First-principles data

1. CoIrNiSi₆ (#44): revPBE computed band gap 0.0 eV
2. FH₂Sc (#123): PW91 hole mass (harmonic mean over directions) 0.657 m_e, shear modulus (Hill average) 27.60 GPa, Young's modulus (Hill average) 71.35 GPa, elastic constant C11 121.7 GPa, elastic constant C12 3.98 GPa
3. cubic perovskite potassium tantalum oxide, uniaxially strained by -3% along [111]: rVV10 energy relative to the unstrained cell 9.631 meV/atom, uniaxial stress, positive in tension -7.761 GPa
4. Al₂Co₄NbTi (#25), uniaxially strained by +2% along [001]: LDA density of states within about 0.2 eV of the Fermi level 0.962 states/eV per atom
5. IrNbPtW₅ (#25): vdW-DF-cx density of states within about 0.2 eV of the Fermi level 1.043 states/eV per atom
6. Au3Ag4In5 (Cm), -2.25% biaxial strain in the (010) plane: PBE density of states within about 0.4 eV of the Fermi level 0.291 states/eV per atom
7. MnFeCo3Ni3 (Pmmm): AM05 density of states within about 0.2 eV of the Fermi level 1.260 states/eV per atom, spin polarisation near the Fermi level 19.30 %, largest spin moment on one atom 2.583 μB
8. Cd₃GeIn₂O₈ (#8), +1.5% equibiaxial strain in (001): PBE longest distance from O to its first shell of neighbours 2.277 Å, strain normal to the (001) plane -2.453 %